ωB97M-V//ωB97X-D3(BJ) gives the gas-phase dissociative ionization e⁻ + Au(N2) → Au⁺ + N2 + 2 e⁻ (remark: not checked against measurements) a thermochemical onset at 0 K of 8.93 eV.
ωB97M-V/SMD//B3LYP-D4 predicts that Al–O bond cleavage in AlF2(H2O)-OAl(OH)2(H2O) (a cluster model of Al2O3) by F⁻ in aqueous solution (3 further explicit waters, etchant at 1 mol/L, a path on which the metal first binds the new group) (remark: this method missed its lab check; includes the metal's uptake of water; the metal may hold too few waters; forms with a further bridge, which can be much lower, were left out) has a complexation free energy at 25 °C (reactant complex minus separated reactants) of -10.3 kJ mol⁻¹, a Gibbs energy of activation for TS1 measured from the separated reactants (Al-F formation and H transfer, 25 °C) of 13.4 kJ mol⁻¹, a ΔG(INT) relative to isolated reactants (bond unbroken, new metal-bound group other than H₂O, T = 25 °C) of -55.1 kJ mol⁻¹, a ΔG(isolated reactants → transition state 2) for cleavage of the Al–O bond at 25 °C of -16.6 kJ mol⁻¹ and a G_rel of the product complex (25 °C, reference: infinitely separated reactants) of -31.7 kJ mol⁻¹.
binary-encounter-Bethe (BEB) theory on Hartree-Fock orbitals with an ωB97M-V threshold gives gaseous GeCl2(NH3) (name: amminedichlorogermanium) (remark: not checked against measurements) a total electron impact ionisation cross-section at 10 eV of 0.152 Å², a total electron impact ionisation cross-section at 12 eV of 0.669 Å², a total electron impact ionisation cross-section at 15 eV of 2.55 Å², a total electron impact ionisation cross-section at 20 eV of 5.57 Å², a total electron impact ionisation cross-section at 30 eV of 9.59 Å² and a total electron impact ionisation cross-section at 50 eV of 12.6 Å².
r²SCAN+rVV10 predicts that the reaction O-H* + MoO2Cl2 → O-MoO2Cl* + HCl at a full inhibitor layer of pyridine (bound by pyridine → pyridine*; 0.9 per nm²) on OH-terminated amorphous Al2O3 (7.2 OH nm⁻²) (1.11 nm² cell) (remark: not checked against measurements; one patch of a glass that a learned potential made; the slab has a lower form) has a ΔETS (vs. separated reactants) of -0.94 eV, an activation barrier from the adsorbed state of 0.83 eV and an energy of the separated products relative to the separated reactants of -1.09 eV.
DFT-LDA gives t-phase HfO2 (P42/nmc) with 18.8% Sm (cation-site basis) and 4.69% compensating O vacancies (O-site basis) (stress-free, one quasi-random Hf26Sm6O61 cell) (remark: the same calculation in r2SCAN+rVV10 missed its lab check; the polar phase is strongly distorted; the tetragonal cell is distorted, and is tetragonal only on average; nearer to cubic than to tetragonal) a ΔE vs. Pca2_1 of -73.2 meV per formula unit.
r²SCAN+rVV10//rev-vdW-DF2 predicts that the reaction Mo(N(CH3)2)4* + H* → Mo(N(CH3)2)3* + HN(CH3)2* on Mo(321) (remark: this method puts whole depositions too far uphill) has a ΔE_rxn (species adsorbed separately) of -1.07 eV.
LAK gives rocksalt lanthanum monoantimonide (r2SCAN structure) (remark: without dispersion, so weakly bound layers or chains may lie too far apart; its Fermi surface is small, so slight doping could change this greatly) a ρ₀λ product (constant mean free path approximation) of 302 ×10⁻¹⁶ Ω m².
DD-PBE0 on HSE06 geometries gives a vacancy of Ga in wurtzite GaN (space group P63mc) (charge -2, spin 1/2, about Cs symmetry, nucleus: Ga with 4 N at 1.95 to 1.96 Å, 3.49 Å from the atom with the most spin) a ⁶⁹Ga nuclear quadrupole coupling eQV_zz/h of 2.26 MHz and a Voronoi atomic spin population ρ of -0.001 electrons.
HSE06 on r²SCAN geometries predicts that an O atom (bonded to 2 In and 1 Ga; 2.95 Å from the defect) at an O vacancy (charge +2; the missing O was bonded to 1 In, 2 Ga and 1 Zn; nearest metals In at 2.2 Å, Zn at 2.4 Å, Ga at 2.5 Å, Ga at 2.8 Å and In at 3.1 Å) in amorphous InGaZnO4 (cooled at 3 K/ps) (remark: such values missed their lab check; a learned potential made the glass) has a ¹⁷O quadrupole coupling C_Q (eQV_zz/h) of 2.91 MHz.
PBE0-D3(BJ) on r²SCAN+rVV10 geometries gives the reaction Si-Si + HF → Si-F + H-Si of one molecule with one Si-Si bond in hydrogenated amorphous silicon (a-Si:H) containing 10% hydrogen (H12Si108 supercell) (at one 2.49 Å bond picked for a low transition state, with the attacked Si bonded to 4 Si, and the leaving Si to 4 Si at angles of 82°, 111° and 132° to the bond) (remark: barely checked against measurements; a learned potential made the glass; other bonds change too; probably about 0.2 eV too low, to judge by coupled cluster on molecules; the highest of 2 saddles) a transition-state energy above the molecule's lowest state beside the bond of 0.91 eV.
r²SCAN predicts that a freestanding [110]-oriented nanowire, 0.47 nm in diameter, of tetragonal moly disilicide (space group I4/mmm) (6 atoms per repeat, as Mo2Si4) has a fraction of bulk bonds broken in the ideal cut (bond cutoff 3.13 Å) of 53 % and a fraction of undercoordinated atoms in the ideal bulk-cut structure of 100 %.
HSE06 ΔSCF on r²SCAN geometries predicts that an O atom (neighbours In at 2.13 Å (which has 5 O), In at 2.16 Å (6 O), In at 2.22 Å (5 O), In at 2.31 Å (6 O)) in amorphous oxide of In and Ga in the atomic ratio 3:1 (defect-free, quenched sample 3) (remark: not checked against measurements; a learned potential made the glass) has a core-electron binding energy shift ΔCEBE of O 1s from the O mean in the defect-free film of 0.34 eV.